Q: What does r2SCAN give for Gd3RbK2S6 [C2/m]?
A: The cell volume per atom is 27.1 Å³/atom.